Crystal; Symmetry; Case; Theory; Remark; Result
IrRuV2; P2_1/m, No. 11; -; r2SCAN+SOC; -; "μ_orb of Ir (spins ∥ [1 0 0.27]) 0.004 Bohr magnetons; μ_orb of Ir (spins ∥ [−0.12 0 1]) 0.004 Bohr magnetons"
Mn2Pd9Ga; P4/mmm; -; r2SCAN+SOC; -; "anisotropy constant K 0.20 MJ/m³; E_MCA 0.11 meV per magnetic atom; μ₀H_a 0.78 T; κ (magnetic hardness) 0.78; theoretical maximum energy product 83 kJ/m³"
K2CuZnF6; P4/mbm; -; r2SCAN+U; -; "ΔE_hull 1 meV atom⁻¹; volumetric mass density 4.02 g/cm3"
SnBe2GeP4; I-4, No. 82; Mn-for-Sn substitution (Mn_Sn), defect formation energy minimized over growth conditions; r2SCAN with HSE06 band edges; -; "defect formation energy ΔHD,q (q = +1, EF = EV) 1.46 eV; defect formation energy ΔHD,q (q = 0, EF = EV) 1.51 eV"
BeZn3O4; Pmn2_1, No. 31; Al-for-Zn substitution (Al_Zn), 4b (0.25 0.33 0.5), allowed μi giving the lowest defect E_form; r2SCAN with HSE06 band edges; further charges may be stable; energy of defect formation with the Fermi level at the gap centre -0.67 eV
Ca2IrPtZn; Imm2; -; r2SCAN; -; "iridium electric field gradient (Vzz) -31.9 ×10²¹ V/m²; EFG asymmetry (Ir) 0.48"
kyanite-type Al2GeO5; -; Co-for-Al substitution (Co_Al), 2i site, fractional coordinates 0.04, 0.32, 0.3, growth regime where this defect forms most readily; r2SCAN with HSE06 band edges; -; energy of defect formation with the Fermi level at the gap centre 0.19 eV
Na5TlF8; I-4; -; r2SCAN; -; "u_rms of Na along c at 298 K 0.127 Å; rms vibrational amplitude of sodium in a direction perpendicular to c at 298 K 0.141 Å; u_rms of Tl along c at 298 K 0.095 Å; rms vibrational amplitude of thallium in a direction perpendicular to c at 298 K 0.087 Å; u_rms of F along c at 298 K 0.118 Å; rms vibrational amplitude of fluorine in a direction perpendicular to c at 298 K 0.119 Å"
C5H3Br2Cl2HgN; P21/c; -; r2SCAN+rVV10; -; "mercury electric field gradient (Vzz) -39.6 ×10²¹ V/m²; EFG asymmetry (Hg) 0.45; magnitude of CQ(Hg) 370 MHz; highest pure quadrupole resonance frequency of mercury 191 MHz"
OsNd2LiO6; P2_1/c, No. 14; -; r2SCAN; -; "magnitude of CQ(Os) 65.1 MHz; highest pure quadrupole resonance frequency of osmium 35.5 MHz"
Nb; Im-3m; -; B3LYP; -; magnetization M 0.00 μ_B/atom
InZnON; Pmc2_1, No. 26; -; r2SCAN; -; "Zn a-axis RMS displacement at 298 K 0.093 Å; root mean square displacement (RMSD) of Zn along the crystallographic b axis at 298 K 0.084 Å; u_rms of Zn along c at 298 K 0.083 Å; In a-axis RMS displacement at 298 K 0.074 Å; root mean square displacement (RMSD) of In along the crystallographic b axis at 298 K 0.081 Å"
AlAuZr; P6_3mc, No. 186; -; r2SCAN; -; "gold electric field gradient (Vzz) 7.44 ×10²¹ V/m²; EFG asymmetry (Au) 0.00"
IrPdBa2O6; C2/m, No. 12; recoil-free γ-ray resonance absorption by iridium-193; r2SCAN; -; "quadrupole splitting ΔEQ of Ir 5.26 mm/s; iridium electric field gradient (Vzz) 33.3 ×10²¹ V/m²; EFG asymmetry (Ir) 0.40"
double perovskite barium indium tantalate; -; In on the Ba site (In_Ba), defect formation energy minimized over growth conditions; r2SCAN with HSE06 band edges; further charges may be stable; energy of defect formation with the Fermi level at the gap centre 1.60 eV
15R-silicon carbide; -; electron carriers; r2SCAN+SOC; -; Seebeck coefficient (1e+20 cm⁻³ doping, 900 K) -226 μV K⁻¹
Au2HfTe3; C2/m; -; r2SCAN+rVV10; -; EFG asymmetry (Hf) 0.53
AuMnY2C; P4/mmm, No. 123; -; r2SCAN; -; "gold electric field gradient (Vzz) 8.99 ×10²¹ V/m²; EFG asymmetry (Au) 0.00; magnitude of CQ(Au) 119 MHz; highest pure quadrupole resonance frequency of gold 59.4 MHz"
Ba6RhPdAu; P-31c; -; r2SCAN; -; "magnitude of CQ(Au) 26.5 MHz; highest pure quadrupole resonance frequency of gold 13.3 MHz"
lutetium niobate; C2/m, No. 12; 600 K; r2SCAN; -; "phonon frequency below which 50% of the heat is carried 81 cm^-1; phonon frequency below which 90% of the heat is carried 556 cm^-1"
lithium aluminum nitride; Ia-3, No. 206; Al interstitial (Al_i), defect formation energy minimized over growth conditions; r2SCAN with HSE06 band edges; further charges may be stable; energy of defect formation with the Fermi level at the gap centre 2.77 eV
HgCsBr2F; P2_1/m, No. 11; -; r2SCAN+rVV10; -; "mercury electric field gradient (Vzz) -33.9 ×10²¹ V/m²; EFG asymmetry (Hg) 0.70"
MnLaSi; P4/nmm, No. 129; -; r2SCAN+SOC; -; "local orbital moment on Mn for spin quantisation along the c axis -0.001 Bohr magnetons; orbital contribution to the Mn magnetic moment with spins oriented along the a axis 0.002 Bohr magnetons"
C17H13ClFNO3; P-1, No. 2; -; r2SCAN+rVV10; -; mean net atomic charge of H from Bader analysis 0.05 e